1. WSeTe, indium at the tungsten position in a sheet, 1 in 12: WC largest spin moment on one atom 0.160 μB
2. C15b ZrNi5, yttrium at the zirconium position, 1 in 4: r²SCAN largest spin moment on one atom 0.742 μB
3. NiO (nickel oxide) (space group No. 166): PW91 largest spin moment on one atom 1.328 μB [lab value: ordered moment 1.8 μB (NaCl type, rhombohedrally distorted, for Ni)]
4. HfVO4 (hafnium vanadium oxide), slab cut parallel to the (010) plane, about 13 Å thick ({110} on the underlying tetragonal axes): HSE largest spin moment on one atom 0.819 μB
5. BaSrCuO3 (barium strontium copper oxide) (space group No. 59), (100)-oriented surface, 3.7 Å film: vdW-DF2 (remark: doubtful) largest spin moment on one atom 0.000 μB
6. MgTe (magnesium telluride) (space group No. 181), neutral magnesium monovacancy, 24-atom cell: DFT-LDA largest spin moment on one atom 0.001 μB
7. CdCl2-type CoCl2, 2D form, 5 layers: HSE03 largest spin moment on one atom 2.686 μB
8. Co-Ni-Cu compound Co2NiCu2 (space group No. 156), lithium at the copper position (site 4 of 4), 8.33% Li: GGA-PBEsol largest spin moment on one atom 1.612 μB